Relaxed structures from a DFT study of an adlayer of Cp on Al/Cu-terminated η2-CuAl(001) (axes b < c < a)

They can include metastable forms and reference structures, such as a clean host or a free molecule. Learned potentials proposed many of the starting structures, and made any amorphous part.

A slab (Al60C25Cu55H25), relaxed in rev-vdW-DF2 with the first 80 atoms held:
165
Lattice="11.861 0 0 -5.7262 10.3872 0 0 0 30" pbc="T T F"
Al 3.222 1.439 6
Cu 5.719 1.651 6.026
Al -0.295 3.516 6
Cu 2.202 3.728 6.026
Al 8.048 5.594 6
Cu -1.315 5.806 6.026
Al 4.531 7.671 6
Cu 7.028 7.883 6.026
Al 1.013 9.749 6
Cu 3.511 9.961 6.026
Al 8.217 1.863 6.053
Al 4.699 3.94 6.053
Al 1.182 6.018 6.053
Al -2.335 8.095 6.053
Al 6.008 10.173 6.053
Cu 1.074 1.818 7.314
Cu 9.417 3.895 7.314
Cu 5.9 5.973 7.314
Cu 2.382 8.05 7.314
Cu -1.135 10.128 7.314
Cu 10.333 1.429 7.399
Cu 6.815 3.507 7.399
Cu 3.298 5.584 7.399
Cu -0.219 7.662 7.399
Cu -3.737 9.739 7.399
Al 5.745 1.694 8.638
Al 2.228 3.772 8.638
Al -1.29 5.849 8.638
Al 7.054 7.926 8.638
Al 3.536 10.004 8.638
Al 2.954 0.985 8.86
Al -0.563 3.063 8.86
Al 7.78 5.14 8.86
Al 4.263 7.217 8.86
Al 0.745 9.295 8.86
Al 0.163 0.276 9.083
Al 8.507 2.353 9.083
Al 4.989 4.431 9.083
Al 1.472 6.508 9.083
Al -2.046 8.586 9.083
Cu 7.436 0.541 10.321
Cu 3.919 2.618 10.321
Cu 0.401 4.696 10.321
Cu -3.116 6.773 10.321
Cu 5.227 8.851 10.321
Cu 4.834 0.152 10.406
Cu 1.317 2.229 10.406
Cu -2.201 4.307 10.406
Cu 6.143 6.384 10.406
Cu 2.625 8.462 10.406
Al 9.552 0.107 11.668
Cu 0.189 0.319 11.694
Al 2.686 0.531 11.72
Al 6.035 2.185 11.668
Cu 8.532 2.397 11.694
Al -0.832 2.608 11.72
Al 2.517 4.262 11.668
Cu 5.015 4.474 11.694
Al 7.512 4.686 11.72
Al -1 6.34 11.668
Cu 1.497 6.551 11.694
Al 3.995 6.763 11.72
Al -4.518 8.417 11.668
Cu -2.02 8.629 11.694
Al 0.477 8.841 11.72
Cu 7.404 0.486 12.982
Cu 3.886 2.564 12.982
Cu 0.369 4.641 12.982
Cu -3.148 6.718 12.982
Cu 5.195 8.796 12.982
Cu 4.802 0.097 13.067
Cu 1.284 2.175 13.067
Cu -2.233 4.252 13.067
Cu 6.111 6.33 13.067
Cu 2.593 8.407 13.067
Al 0.214 0.362 14.305
Al 8.557 2.44 14.305
Al 5.04 4.517 14.305
Al 1.523 6.595 14.305
Al -1.995 8.672 14.305
Al -1.22 5.962 14.479
Al 7.103 7.97 14.515
Al 3.569 10.107 14.467
Al 5.745 1.708 14.582
Al 2.247 3.813 14.59
Al 2.955 1.006 14.7
Al -0.574 3.115 14.746
Al 7.836 5.159 14.712
Al 0.772 9.29 14.691
Al 4.259 7.239 14.757
Cu 6.74 3.357 16.006
Cu 5.453 9.212 15.991
Cu -3.781 9.555 16.038
Cu 7.666 0.974 16.114
Cu 10.217 1.261 16.077
Cu 3.117 5.465 16.137
Cu -2.889 7.191 16.116
Cu -0.295 7.509 16.095
Cu 4.139 3.034 16.151
Cu 0.645 5.085 16.157
Al 5.375 5.116 17.064
Al -1.586 5.358 17.125
Cu 0.757 9.499 17.134
Al 0.562 0.831 17.228
Cu 3.128 1.031 17.166
Cu -0.512 3.121 17.236
Cu 7.807 5.298 17.186
Al 3.258 9.554 17.177
Cu 4.272 7.345 17.266
Al 8.798 2.949 17.376
Al 6.78 7.595 17.394
Al 5.599 1.474 17.538
Al 1.992 3.281 17.498
Al 1.729 7.163 17.65
Al -1.67 9.073 17.571
H -3.306 8.629 18.983
H 2.665 4.709 19.379
C 2.056 3.809 19.515
C 4.957 7.835 19.501
C 6.36 8.17 19.52
C -2.321 8.528 19.465
C 4.22 9.048 19.468
H 0.233 9.289 19.502
C 5.143 10.131 19.538
H 10.612 0.801 19.587
H 8.129 0.88 19.578
C 7.652 1.857 19.602
C 6.228 2.07 19.595
H -0.028 4.701 19.624
H -2.262 6.256 19.562
H 0.317 6.673 19.554
C 6.436 9.609 19.575
C 8.295 3.098 19.732
C 1.239 7.258 19.718
H 3.151 9.114 19.675
H -4.514 10.181 19.726
C 6.039 3.487 19.849
H 4.538 6.866 19.771
H 9.36 3.242 19.923
C 0.645 3.886 19.876
C 7.274 4.105 19.906
H 5.556 1.3 19.999
H 5.075 3.976 19.992
H 7.119 7.525 19.974
H 7.464 5.161 20.095
C -2.115 7.208 20.077
C 0.937 8.664 20.051
H 3.606 2.328 20.22
C 2.568 2.648 20.22
H 3.475 0.165 20.482
C -2.129 9.475 20.571
C 0.338 2.799 20.682
C 1.525 2.039 20.898
C 2.051 6.803 20.86
H 2.4 5.788 21.026
H -0.638 2.575 21.112
C 1.552 9.004 21.231
C -1.77 7.373 21.396
H 1.595 1.137 21.503
C 2.238 7.845 21.734
C -1.779 8.782 21.701
H 1.502 9.975 21.724
H -1.515 6.579 22.098
H 2.809 7.803 22.661
H -1.526 9.214 22.669

A slab (Al60C25Cu55H25), relaxed in rev-vdW-DF2 with the first 80 atoms held:
165
Lattice="11.861 0 0 -5.7262 10.3872 0 0 0 30" pbc="T T F"
Al 3.222 1.439 6
Cu 5.719 1.651 6.026
Al -0.295 3.516 6
Cu 2.202 3.728 6.026
Al 8.048 5.594 6
Cu -1.315 5.806 6.026
Al 4.531 7.671 6
Cu 7.028 7.883 6.026
Al 1.013 9.749 6
Cu 3.511 9.961 6.026
Al 8.217 1.863 6.053
Al 4.699 3.94 6.053
Al 1.182 6.018 6.053
Al -2.335 8.095 6.053
Al 6.008 10.173 6.053
Cu 1.074 1.818 7.314
Cu 9.417 3.895 7.314
Cu 5.9 5.973 7.314
Cu 2.382 8.05 7.314
Cu -1.135 10.128 7.314
Cu 10.333 1.429 7.399
Cu 6.815 3.507 7.399
Cu 3.298 5.584 7.399
Cu -0.219 7.662 7.399
Cu -3.737 9.739 7.399
Al 5.745 1.694 8.638
Al 2.228 3.772 8.638
Al -1.29 5.849 8.638
Al 7.054 7.926 8.638
Al 3.536 10.004 8.638
Al 2.954 0.985 8.86
Al -0.563 3.063 8.86
Al 7.78 5.14 8.86
Al 4.263 7.217 8.86
Al 0.745 9.295 8.86
Al 0.163 0.276 9.083
Al 8.507 2.353 9.083
Al 4.989 4.431 9.083
Al 1.472 6.508 9.083
Al -2.046 8.586 9.083
Cu 7.436 0.541 10.321
Cu 3.919 2.618 10.321
Cu 0.401 4.696 10.321
Cu -3.116 6.773 10.321
Cu 5.227 8.851 10.321
Cu 4.834 0.152 10.406
Cu 1.317 2.229 10.406
Cu -2.201 4.307 10.406
Cu 6.143 6.384 10.406
Cu 2.625 8.462 10.406
Al 9.552 0.107 11.668
Cu 0.189 0.319 11.694
Al 2.686 0.531 11.72
Al 6.035 2.185 11.668
Cu 8.532 2.397 11.694
Al -0.832 2.608 11.72
Al 2.517 4.262 11.668
Cu 5.015 4.474 11.694
Al 7.512 4.686 11.72
Al -1 6.34 11.668
Cu 1.497 6.551 11.694
Al 3.995 6.763 11.72
Al -4.518 8.417 11.668
Cu -2.02 8.629 11.694
Al 0.477 8.841 11.72
Cu 7.404 0.486 12.982
Cu 3.886 2.564 12.982
Cu 0.369 4.641 12.982
Cu -3.148 6.718 12.982
Cu 5.195 8.796 12.982
Cu 4.802 0.097 13.067
Cu 1.284 2.175 13.067
Cu -2.233 4.252 13.067
Cu 6.111 6.33 13.067
Cu 2.593 8.407 13.067
Al 0.214 0.362 14.305
Al 8.557 2.44 14.305
Al 5.04 4.517 14.305
Al 1.523 6.595 14.305
Al -1.995 8.672 14.305
Al 7.105 7.967 14.515
Al 3.584 10.112 14.463
Al 5.754 1.719 14.563
Al 2.229 3.834 14.602
Al -1.253 5.872 14.605
Al 2.959 1.022 14.712
Al -0.54 3.097 14.745
Al 7.795 5.149 14.652
Al 0.785 9.295 14.698
Al 4.254 7.251 14.769
Cu 6.742 3.352 15.996
Cu 5.47 9.223 16.01
Cu -3.827 9.588 16.031
Cu 7.677 0.979 16.103
Cu 10.214 1.289 16.078
Cu 4.137 3.04 16.139
Cu -2.853 7.193 16.108
Cu -0.255 7.505 16.077
Cu 3.135 5.468 16.151
Cu 0.633 5.135 16.253
Al 5.402 5.113 17.07
Cu 7.838 5.3 17.077
Al -1.596 9.298 17.107
Cu 0.834 9.481 17.149
Al 0.524 0.915 17.217
Cu 3.052 1.106 17.198
Cu -0.558 3.224 17.239
Al 3.297 9.556 17.164
Cu 4.324 7.346 17.282
Al 8.827 3.02 17.351
Al 6.836 7.587 17.377
Al 5.607 1.485 17.513
Al 1.975 3.356 17.538
Al -1.498 5.601 17.624
Al 1.787 7.152 17.642
H -2.754 8.347 18.961
H -3.026 5.744 19.301
H 8.294 0.922 19.418
H 0.246 9.307 19.445
C 7.728 1.844 19.529
C 6.278 1.927 19.532
H 3.078 4.441 19.483
H 0.344 6.687 19.529
C 5.055 7.804 19.537
C 6.487 8.008 19.504
C 4.442 9.077 19.549
C 2.364 3.617 19.585
C -2.08 6.259 19.562
C -5.159 9.424 19.565
H -4.186 9.904 19.625
C 5.462 10.071 19.57
H 11.025 0.758 19.651
C 1.257 7.288 19.683
C -2.239 7.719 19.69
H 3.382 9.241 19.749
C 8.252 3.103 19.826
H 0.429 4.75 19.839
H 4.558 6.871 19.798
H 5.707 1.082 19.941
C 5.976 3.289 19.948
H 7.21 7.29 19.894
H 9.306 3.324 19.994
C 0.995 3.842 20.007
C 0.962 8.698 19.998
H 3.715 1.864 20.089
C 2.735 2.327 20.147
H 4.98 3.676 20.146
C 7.15 3.994 20.093
H 7.234 5.031 20.41
C 0.559 2.731 20.716
C 1.64 1.807 20.818
C 2.098 6.849 20.806
C -1.556 5.849 20.876
C -1.794 8.121 20.923
H 2.459 5.836 20.96
H -0.431 2.594 21.151
H -1.367 4.823 21.184
C 1.61 9.057 21.157
H 1.609 0.859 21.35
H -1.767 9.145 21.297
H 1.585 10.039 21.632
C -1.368 6.958 21.659
C 2.306 7.902 21.661
H 2.907 7.878 22.57
H -0.953 6.969 22.666

A slab (Al60C30Cu55H30), relaxed in rev-vdW-DF2 with the first 80 atoms held:
175
Lattice="11.861 0 0 -5.7262 10.3872 0 0 0 30" pbc="T T F"
Al 3.222 1.439 6
Cu 5.719 1.651 6.026
Al -0.295 3.516 6
Cu 2.202 3.728 6.026
Al 8.048 5.594 6
Cu -1.315 5.806 6.026
Al 4.531 7.671 6
Cu 7.028 7.883 6.026
Al 1.013 9.749 6
Cu 3.511 9.961 6.026
Al 8.217 1.863 6.053
Al 4.699 3.94 6.053
Al 1.182 6.018 6.053
Al -2.335 8.095 6.053
Al 6.008 10.173 6.053
Cu 1.074 1.818 7.314
Cu 9.417 3.895 7.314
Cu 5.9 5.973 7.314
Cu 2.382 8.05 7.314
Cu -1.135 10.128 7.314
Cu 10.333 1.429 7.399
Cu 6.815 3.507 7.399
Cu 3.298 5.584 7.399
Cu -0.219 7.662 7.399
Cu -3.737 9.739 7.399
Al 5.745 1.694 8.638
Al 2.228 3.772 8.638
Al -1.29 5.849 8.638
Al 7.054 7.926 8.638
Al 3.536 10.004 8.638
Al 2.954 0.985 8.86
Al -0.563 3.063 8.86
Al 7.78 5.14 8.86
Al 4.263 7.217 8.86
Al 0.745 9.295 8.86
Al 0.163 0.276 9.083
Al 8.507 2.353 9.083
Al 4.989 4.431 9.083
Al 1.472 6.508 9.083
Al -2.046 8.586 9.083
Cu 7.436 0.541 10.321
Cu 3.919 2.618 10.321
Cu 0.401 4.696 10.321
Cu -3.116 6.773 10.321
Cu 5.227 8.851 10.321
Cu 4.834 0.152 10.406
Cu 1.317 2.229 10.406
Cu -2.201 4.307 10.406
Cu 6.143 6.384 10.406
Cu 2.625 8.462 10.406
Al 9.552 0.107 11.668
Cu 0.189 0.319 11.694
Al 2.686 0.531 11.72
Al 6.035 2.185 11.668
Cu 8.532 2.397 11.694
Al -0.832 2.608 11.72
Al 2.517 4.262 11.668
Cu 5.015 4.474 11.694
Al 7.512 4.686 11.72
Al -1 6.34 11.668
Cu 1.497 6.551 11.694
Al 3.995 6.763 11.72
Al -4.518 8.417 11.668
Cu -2.02 8.629 11.694
Al 0.477 8.841 11.72
Cu 7.404 0.486 12.982
Cu 3.886 2.564 12.982
Cu 0.369 4.641 12.982
Cu -3.148 6.718 12.982
Cu 5.195 8.796 12.982
Cu 4.802 0.097 13.067
Cu 1.284 2.175 13.067
Cu -2.233 4.252 13.067
Cu 6.111 6.33 13.067
Cu 2.593 8.407 13.067
Al 0.214 0.362 14.305
Al 8.557 2.44 14.305
Al 5.04 4.517 14.305
Al 1.523 6.595 14.305
Al -1.995 8.672 14.305
Al 5.796 1.795 14.49
Al -1.228 5.942 14.49
Al 7.105 7.966 14.498
Al 3.546 10.068 14.498
Al 2.246 3.802 14.583
Al 2.993 0.994 14.708
Al -0.574 3.101 14.71
Al 7.813 5.146 14.721
Al 4.254 7.203 14.681
Al 0.735 9.326 14.722
Cu 5.435 9.204 15.939
Cu 10.19 1.271 16.031
Cu -3.808 9.54 16.028
Cu 7.674 0.939 16.104
Cu 4.123 3.015 16.144
Cu 6.683 3.378 16.082
Cu 0.646 5.065 16.14
Cu 3.184 5.393 16.13
Cu -2.884 7.177 16.107
Cu -0.27 7.484 16.083
Al 5.44 1.171 17.143
Al -1.604 5.33 17.143
Cu 4.306 7.293 17.125
Cu 3.005 1.011 17.168
Cu -0.574 3.12 17.172
Cu 7.777 5.316 17.181
Cu 0.898 9.377 17.182
Al 0.456 0.773 17.292
Al 6.756 7.592 17.335
Al 3.384 9.581 17.333
Al 8.692 2.894 17.548
Al 1.906 3.233 17.454
Al -1.664 9.017 17.542
Al 5.299 4.989 17.614
Al 1.81 7.049 17.613
H 9.073 1.3 19.087
H -3.244 8.596 19.08
H 2.697 4.622 19.249
H 5.652 3.435 19.447
C 2.153 3.687 19.434
H 7.898 4.798 19.366
H 0.279 6.583 19.442
C 6.334 8.459 19.43
H 0.362 9.207 19.358
C 4.34 9.625 19.431
C 11.151 0.186 19.468
C 8.486 2.149 19.47
C 4.92 8.329 19.492
C -2.218 8.508 19.468
C -5.232 9.869 19.466
H 6.504 1.029 19.579
H 11.056 1.256 19.635
C 5.649 4.522 19.631
H -2.218 6.236 19.628
C 1.226 7.115 19.63
H -4.253 10.31 19.637
H 4.378 7.402 19.696
H 7.001 7.678 19.804
H 3.332 9.824 19.803
H 3.879 2.295 19.891
H 0.083 4.498 19.876
C 6.984 5.09 19.888
C 1.07 8.558 19.879
C 7.212 1.708 20.06
C 2.845 2.575 20.08
C 0.839 3.74 20.071
C -1.982 7.196 20.092
H 3.767 0.167 20.416
H -1.74 3.367 20.47
C -1.908 9.476 20.533
C 9.153 2.882 20.558
C 4.859 4.961 20.781
C 1.992 6.646 20.784
C 1.993 2.001 21.003
C 0.756 2.719 20.997
H 3.854 4.632 21.003
H 2.194 5.61 21.015
C 6.945 5.852 21.036
C 1.754 8.903 21.024
C 7.123 2.178 21.345
C -1.534 7.381 21.374
H 7.786 6.387 21.474
H 1.809 9.901 21.457
H 2.21 1.14 21.634
H -0.102 2.484 21.625
C 8.325 2.913 21.65
C 5.628 5.764 21.59
C 2.319 7.715 21.586
C -1.481 8.796 21.644
H 6.283 2.033 22.025
H -1.249 6.596 22.074
H 5.3 6.242 22.512
H 2.896 7.667 22.509
H 8.518 3.436 22.586
H -1.123 9.244 22.571

A slab (Al60C30Cu55H30), relaxed in rev-vdW-DF2 with the first 80 atoms held:
175
Lattice="11.861 0 0 -5.7262 10.3872 0 0 0 30" pbc="T T F"
Al 3.222 1.439 6
Cu 5.719 1.651 6.026
Al -0.295 3.516 6
Cu 2.202 3.728 6.026
Al 8.048 5.594 6
Cu -1.315 5.806 6.026
Al 4.531 7.671 6
Cu 7.028 7.883 6.026
Al 1.013 9.749 6
Cu 3.511 9.961 6.026
Al 8.217 1.863 6.053
Al 4.699 3.94 6.053
Al 1.182 6.018 6.053
Al -2.335 8.095 6.053
Al 6.008 10.173 6.053
Cu 1.074 1.818 7.314
Cu 9.417 3.895 7.314
Cu 5.9 5.973 7.314
Cu 2.382 8.05 7.314
Cu -1.135 10.128 7.314
Cu 10.333 1.429 7.399
Cu 6.815 3.507 7.399
Cu 3.298 5.584 7.399
Cu -0.219 7.662 7.399
Cu -3.737 9.739 7.399
Al 5.745 1.694 8.638
Al 2.228 3.772 8.638
Al -1.29 5.849 8.638
Al 7.054 7.926 8.638
Al 3.536 10.004 8.638
Al 2.954 0.985 8.86
Al -0.563 3.063 8.86
Al 7.78 5.14 8.86
Al 4.263 7.217 8.86
Al 0.745 9.295 8.86
Al 0.163 0.276 9.083
Al 8.507 2.353 9.083
Al 4.989 4.431 9.083
Al 1.472 6.508 9.083
Al -2.046 8.586 9.083
Cu 7.436 0.541 10.321
Cu 3.919 2.618 10.321
Cu 0.401 4.696 10.321
Cu -3.116 6.773 10.321
Cu 5.227 8.851 10.321
Cu 4.834 0.152 10.406
Cu 1.317 2.229 10.406
Cu -2.201 4.307 10.406
Cu 6.143 6.384 10.406
Cu 2.625 8.462 10.406
Al 9.552 0.107 11.668
Cu 0.189 0.319 11.694
Al 2.686 0.531 11.72
Al 6.035 2.185 11.668
Cu 8.532 2.397 11.694
Al -0.832 2.608 11.72
Al 2.517 4.262 11.668
Cu 5.015 4.474 11.694
Al 7.512 4.686 11.72
Al -1 6.34 11.668
Cu 1.497 6.551 11.694
Al 3.995 6.763 11.72
Al -4.518 8.417 11.668
Cu -2.02 8.629 11.694
Al 0.477 8.841 11.72
Cu 7.404 0.486 12.982
Cu 3.886 2.564 12.982
Cu 0.369 4.641 12.982
Cu -3.148 6.718 12.982
Cu 5.195 8.796 12.982
Cu 4.802 0.097 13.067
Cu 1.284 2.175 13.067
Cu -2.233 4.252 13.067
Cu 6.111 6.33 13.067
Cu 2.593 8.407 13.067
Al 0.214 0.362 14.305
Al 8.557 2.44 14.305
Al 5.04 4.517 14.305
Al 1.523 6.595 14.305
Al -1.995 8.672 14.305
Al 5.797 1.794 14.49
Al -1.227 5.943 14.49
Al 7.105 7.965 14.5
Al 3.545 10.067 14.5
Al 2.245 3.801 14.585
Al 2.993 0.994 14.707
Al -0.575 3.101 14.708
Al 7.814 5.147 14.724
Al 4.254 7.203 14.678
Al 0.735 9.328 14.724
Cu 5.436 9.205 15.941
Cu 10.193 1.272 16.029
Cu -3.808 9.541 16.029
Cu 7.677 0.94 16.107
Cu 4.124 3.015 16.143
Cu 6.684 3.38 16.083
Cu 0.648 5.067 16.142
Cu 3.185 5.393 16.128
Cu -2.884 7.178 16.107
Cu -0.268 7.486 16.082
Al 5.442 1.171 17.143
Al -1.603 5.331 17.143
Cu 4.307 7.293 17.121
Cu 3.007 1.01 17.168
Cu -0.568 3.122 17.168
Cu 7.777 5.318 17.186
Cu 0.902 9.379 17.186
Al 0.457 0.775 17.294
Al 6.756 7.595 17.339
Al 3.389 9.584 17.339
Al 8.698 2.897 17.542
Al 1.91 3.235 17.458
Al -1.664 9.016 17.541
Al 5.299 4.992 17.612
Al 1.813 7.051 17.611
H 9.076 1.303 19.078
H -3.242 8.578 19.076
H 2.724 4.62 19.247
H 5.641 3.434 19.443
C 2.175 3.688 19.436
H 7.899 4.773 19.36
H 0.283 6.593 19.442
C 6.337 8.461 19.435
H 0.362 9.218 19.356
C 4.349 9.635 19.435
C 11.163 0.192 19.47
C 8.509 2.162 19.467
C 4.923 8.337 19.499
C -2.216 8.498 19.466
C -5.223 9.87 19.469
H 6.514 1.072 19.627
H 11.071 1.262 19.637
C 5.648 4.52 19.629
H -2.206 6.225 19.631
C 1.23 7.125 19.628
H -4.241 10.306 19.637
H 4.377 7.413 19.7
H 7.001 7.677 19.809
H 3.342 9.838 19.809
H 3.895 2.284 19.887
H 0.114 4.512 19.885
C 6.987 5.08 19.878
C 1.072 8.569 19.874
C 7.244 1.741 20.09
C 2.863 2.572 20.079
C 0.865 3.749 20.078
C -1.974 7.188 20.092
H 3.758 0.159 20.411
H -1.68 3.369 20.416
C 9.21 2.897 20.532
C -1.911 9.468 20.53
C 4.867 4.966 20.783
C 1.998 6.66 20.782
C 2.012 2.003 21.006
C 0.78 2.729 21.006
H 3.861 4.644 21.011
H 2.202 5.624 21.013
C 6.958 5.845 21.025
C 1.755 8.916 21.02
C 7.192 2.221 21.373
C -1.528 7.377 21.374
H 7.806 6.374 21.458
H 1.808 9.915 21.452
H 2.226 1.142 21.637
H -0.078 2.5 21.636
C 8.409 2.945 21.643
C 5.645 5.766 21.586
C 2.322 7.73 21.583
C -1.482 8.793 21.642
H 6.367 2.093 22.074
H -1.24 6.594 22.076
H 5.324 6.248 22.509
H 2.899 7.684 22.506
H 8.631 3.473 22.571
H -1.126 9.244 22.568

A slab (Al60C30Cu55H30), relaxed in rev-vdW-DF2 with the first 80 atoms held:
175
Lattice="11.861 0 0 -5.7262 10.3872 0 0 0 30" pbc="T T F"
Al 3.222 1.439 6
Cu 5.719 1.651 6.026
Al -0.295 3.516 6
Cu 2.202 3.728 6.026
Al 8.048 5.594 6
Cu -1.315 5.806 6.026
Al 4.531 7.671 6
Cu 7.028 7.883 6.026
Al 1.013 9.749 6
Cu 3.511 9.961 6.026
Al 8.217 1.863 6.053
Al 4.699 3.94 6.053
Al 1.182 6.018 6.053
Al -2.335 8.095 6.053
Al 6.008 10.173 6.053
Cu 1.074 1.818 7.314
Cu 9.417 3.895 7.314
Cu 5.9 5.973 7.314
Cu 2.382 8.05 7.314
Cu -1.135 10.128 7.314
Cu 10.333 1.429 7.399
Cu 6.815 3.507 7.399
Cu 3.298 5.584 7.399
Cu -0.219 7.662 7.399
Cu -3.737 9.739 7.399
Al 5.745 1.694 8.638
Al 2.228 3.772 8.638
Al -1.29 5.849 8.638
Al 7.054 7.926 8.638
Al 3.536 10.004 8.638
Al 2.954 0.985 8.86
Al -0.563 3.063 8.86
Al 7.78 5.14 8.86
Al 4.263 7.217 8.86
Al 0.745 9.295 8.86
Al 0.163 0.276 9.083
Al 8.507 2.353 9.083
Al 4.989 4.431 9.083
Al 1.472 6.508 9.083
Al -2.046 8.586 9.083
Cu 7.436 0.541 10.321
Cu 3.919 2.618 10.321
Cu 0.401 4.696 10.321
Cu -3.116 6.773 10.321
Cu 5.227 8.851 10.321
Cu 4.834 0.152 10.406
Cu 1.317 2.229 10.406
Cu -2.201 4.307 10.406
Cu 6.143 6.384 10.406
Cu 2.625 8.462 10.406
Al 9.552 0.107 11.668
Cu 0.189 0.319 11.694
Al 2.686 0.531 11.72
Al 6.035 2.185 11.668
Cu 8.532 2.397 11.694
Al -0.832 2.608 11.72
Al 2.517 4.262 11.668
Cu 5.015 4.474 11.694
Al 7.512 4.686 11.72
Al -1 6.34 11.668
Cu 1.497 6.551 11.694
Al 3.995 6.763 11.72
Al -4.518 8.417 11.668
Cu -2.02 8.629 11.694
Al 0.477 8.841 11.72
Cu 7.404 0.486 12.982
Cu 3.886 2.564 12.982
Cu 0.369 4.641 12.982
Cu -3.148 6.718 12.982
Cu 5.195 8.796 12.982
Cu 4.802 0.097 13.067
Cu 1.284 2.175 13.067
Cu -2.233 4.252 13.067
Cu 6.111 6.33 13.067
Cu 2.593 8.407 13.067
Al 0.214 0.362 14.305
Al 8.557 2.44 14.305
Al 5.04 4.517 14.305
Al 1.523 6.595 14.305
Al -1.995 8.672 14.305
Al -1.228 5.943 14.477
Al 7.11 7.977 14.491
Al 3.551 10.072 14.484
Al 5.73 1.727 14.598
Al 2.272 3.799 14.593
Al 2.962 1.011 14.706
Al -0.57 3.102 14.722
Al 7.812 5.145 14.693
Al 4.261 7.201 14.693
Al 0.739 9.287 14.665
Cu 5.434 9.208 15.937
Cu 7.654 0.928 16.048
Cu 10.196 1.26 16.038
Cu 6.686 3.389 16.048
Cu -3.783 9.549 16.027
Cu 0.653 5.05 16.131
Cu -2.88 7.182 16.099
Cu -0.282 7.466 16.086
Cu 4.168 3.032 16.235
Cu 3.18 5.401 16.152
Al -1.592 5.33 17.121
Cu 7.799 5.312 17.136
Cu 4.284 7.317 17.143
Cu 0.855 9.383 17.087
Cu 3.148 0.996 17.168
Cu -0.569 3.101 17.199
Al 0.506 0.762 17.271
Al 6.743 7.581 17.299
Al 3.34 9.582 17.287
Al 8.701 2.903 17.449
Al 1.925 3.196 17.456
Al -1.643 9.05 17.549
Al 5.634 1.36 17.558
Al 5.318 5.029 17.588
Al 1.788 7.081 17.634
H 8.951 1.358 19.034
H -3.29 8.495 18.968
H 6.767 0.295 19.239
H 5.761 3.519 19.324
H 2.469 4.662 19.261
C 8.13 2.012 19.362
H 7.951 5.072 19.353
C -2.3 8.497 19.45
C 6.259 8.453 19.417
C 4.231 9.56 19.433
C -5.349 9.872 19.441
C 11.008 0.148 19.47
C 6.781 1.375 19.456
C 1.929 3.726 19.452
H 0.358 6.422 19.483
C 4.852 8.277 19.479
H 0.15 9.01 19.479
H 10.891 1.222 19.593
C 5.735 4.583 19.607
H -4.381 10.334 19.622
H -0.187 4.507 19.748
H -2.071 6.247 19.666
C 1.242 7.045 19.684
H 4.341 7.338 19.699
H 6.95 7.694 19.792
H 3.211 9.724 19.791
C 7.036 5.18 19.943
H 3.636 2.373 20.033
C 0.572 3.768 19.994
C 0.941 8.451 19.974
C -1.98 7.235 20.123
C 2.592 2.647 20.169
H 3.419 0.193 20.338
C -2.133 9.519 20.493
C 8.326 2.698 20.598
C 6.282 1.726 20.756
C 4.906 4.88 20.773
C 2.073 6.627 20.814
C 0.443 2.763 20.933
H 9.219 3.265 20.863
H 3.912 4.485 20.936
C 1.688 2.066 21.039
H 2.396 5.616 21.014
C 6.938 5.853 21.143
C 1.616 8.842 21.109
H 5.33 1.387 21.165
C 7.202 2.534 21.422
C -1.602 7.494 21.415
H -0.451 2.534 21.512
H 7.736 6.42 21.62
C 2.313 7.705 21.632
C -1.695 8.915 21.643
H 1.587 9.832 21.565
H 1.876 1.214 21.691
C 5.616 5.656 21.659
H -1.258 6.76 22.144
H 7.057 2.995 22.396
H 2.923 7.698 22.535
H 5.244 6.048 22.606
H -1.428 9.417 22.574
